Simulation summary

With RPBE, we obtain for W diffusion along the Σ19 (116)[1-10] symmetric tilt grain boundary in bcc Mo (remark: the same calculation in r2SCAN missed its lab check; may depend on the cell's width) a migration barrier of the pair of substitutional W and a vacancy on Mo sites (along [1-10]) of 1.16 eV.